| Crystal | System | Functional | Remark | Result |
|---|---|---|---|---|
| isolated neutral He–Co atom pair | lowest-energy state found, classical scattering from the repulsive branch, He incident on Co at rest, as a function of laboratory energy | scalar-relativistic r2SCAN | not checked against measurements | Sn at 107 eV 14.3 eV Å²; Sn at 320 eV 21.0 eV Å²; Sn at 1068 eV 28.2 eV Å²; Sn at 3204 eV 29.6 eV Å² |
| an isolated pair of neutral Al and Co atoms | lowest electronic state found, classical scattering by the repulsive part of the potential, Al striking Co at rest, by laboratory energy | scalar-relativistic r2SCAN | not checked against measurements | Sn at 146 eV 177 eV Å²; Sn at 437 eV 319 eV Å²; Sn at 1458 eV 509 eV Å²; Sn at 4373 eV 699 eV Å² |
| an isolated pair of neutral Cd and Bi atoms | lowest electronic state found, classical scattering by the repulsive part of the potential, Bi striking Cd at rest, by laboratory energy | scalar-relativistic r2SCAN | not checked against measurements | Sn at 286 eV 766 eV Å²; Sn at 858 eV 1520 eV Å²; Sn at 2859 eV 2940 eV Å²; Sn at 8577 eV 4950 eV Å² |
| isolated neutral Se–Cs atom pair | lowest-energy state found, classical scattering from the repulsive branch, Se incident on Cs at rest, as a function of laboratory energy | scalar-relativistic r2SCAN | not checked against measurements | Sn at 159 eV 406 eV Å²; Sn at 478 eV 743 eV Å²; Sn at 1594 eV 1340 eV Å²; Sn at 4783 eV 2100 eV Å² |
| isolated neutral Si–Ru atom pair | lowest-energy state found, classical scattering from the repulsive branch, Ru incident on Si at rest, as a function of laboratory energy | scalar-relativistic r2SCAN | not checked against measurements | Sn at 460 eV 563 eV Å²; Sn at 1380 eV 1050 eV Å²; Sn at 4599 eV 1750 eV Å²; Sn at 13796 eV 2530 eV Å² |
| isolated neutral Mg–Zn atom pair | lowest-energy state found, classical scattering from the repulsive branch, Mg incident on Zn at rest, as a function of laboratory energy | scalar-relativistic r2SCAN | not checked against measurements | Sn at 137 eV 156 eV Å²; Sn at 412 eV 278 eV Å²; Sn at 1372 eV 445 eV Å²; Sn at 4115 eV 612 eV Å² |
| isolated neutral C–Ir atom pair | lowest-energy state found, classical scattering from the repulsive branch, C incident on Ir at rest, as a function of laboratory energy | scalar-relativistic r2SCAN | not checked against measurements | Sn at 106 eV 29.8 eV Å²; Sn at 319 eV 56.3 eV Å²; Sn at 1062 eV 95.5 eV Å²; Sn at 3187 eV 134 eV Å² |
| isolated neutral Ca–Ta atom pair | lowest-energy state found, classical scattering from the repulsive branch, Ta incident on Ca at rest, as a function of laboratory energy | scalar-relativistic r2SCAN | not checked against measurements | Sn at 551 eV 692 eV Å²; Sn at 1654 eV 1290 eV Å²; Sn at 5515 eV 2360 eV Å²; Sn at 16545 eV 3700 eV Å² |
| an isolated pair of neutral H and Hf atoms | lowest electronic state found, classical scattering by the repulsive part of the potential, H striking Hf at rest, by laboratory energy | scalar-relativistic r2SCAN | not checked against measurements | Sn at 101 eV 1.32 eV Å²; Sn at 302 eV 1.92 eV Å²; Sn at 1006 eV 2.49 eV Å²; Sn at 3017 eV 2.77 eV Å² |
| isolated neutral Mn–Cs atom pair | lowest-energy state found, classical scattering from the repulsive branch, Cs incident on Mn at rest, as a function of laboratory energy | scalar-relativistic r2SCAN | not checked against measurements | Sn at 342 eV 638 eV Å²; Sn at 1026 eV 1190 eV Å²; Sn at 3419 eV 2130 eV Å²; Sn at 10258 eV 3360 eV Å² |
| isolated neutral C–Os atom pair | lowest-energy state found, classical scattering from the repulsive branch, Os incident on C at rest, as a function of laboratory energy | scalar-relativistic r2SCAN | not checked against measurements | Sn at 1684 eV 479 eV Å²; Sn at 5051 eV 896 eV Å²; Sn at 16838 eV 1510 eV Å²; Sn at 50514 eV 2120 eV Å² |
| isolated neutral S–Tl atom pair | lowest-energy state found, classical scattering from the repulsive branch, Tl incident on S at rest, as a function of laboratory energy | scalar-relativistic r2SCAN | not checked against measurements | Sn at 737 eV 750 eV Å²; Sn at 2212 eV 1400 eV Å²; Sn at 7375 eV 2530 eV Å²; Sn at 22125 eV 3860 eV Å² |
| isolated neutral Rb–Hg atom pair | lowest-energy state found, classical scattering from the repulsive branch, Rb incident on Hg at rest, as a function of laboratory energy | scalar-relativistic r2SCAN | not checked against measurements | Sn at 143 eV 323 eV Å²; Sn at 428 eV 617 eV Å²; Sn at 1426 eV 1180 eV Å²; Sn at 4278 eV 1930 eV Å² |
| isolated neutral Al–Fe atom pair | lowest-energy state found, classical scattering from the repulsive branch, Al incident on Fe at rest, as a function of laboratory energy | scalar-relativistic r2SCAN | not checked against measurements | Sn at 148 eV 187 eV Å²; Sn at 445 eV 333 eV Å²; Sn at 1483 eV 520 eV Å²; Sn at 4449 eV 712 eV Å² |
| an isolated pair of neutral Pb and Bi atoms | lowest electronic state found, classical scattering by the repulsive part of the potential, Bi striking Pb at rest, by laboratory energy | scalar-relativistic r2SCAN | not checked against measurements | Sn at 201 eV 648 eV Å²; Sn at 603 eV 1310 eV Å²; Sn at 2009 eV 2600 eV Å²; Sn at 6026 eV 4450 eV Å² |
| isolated neutral Ar–Fe atom pair | lowest-energy state found, classical scattering from the repulsive branch, Ar incident on Fe at rest, as a function of laboratory energy | scalar-relativistic r2SCAN | not checked against measurements | Sn at 172 eV 259 eV Å²; Sn at 515 eV 452 eV Å²; Sn at 1715 eV 792 eV Å²; Sn at 5146 eV 1120 eV Å² |